Computed values

Calculations on monoclinic Cu2OSe [C2, no. 5] with PBEsol yield an average distance from Se to its 4 nearest neighbors of 2.372 Å.